Computed values

Within rev-vdW-DF2//r²SCAN+rVV10, the removal of one surface atom as SiBr2(g) on initially clean Si(111)-(2×2) adatom–rest-atom surface after adsorption of 1.3 Br atoms per nm² (1.53 nm² cell) (remark: not checked against measurements; an upper bound) is found to have a removal energy (at the easiest site found, with any ligands taken from the surface) of 4.23 eV.